DFT results

| formula | space group | method | volume [Å³ per atom] |
|---|---|---|---|
| InCdSbTe | No. 160 | r2SCAN+rVV10 | 34.7 |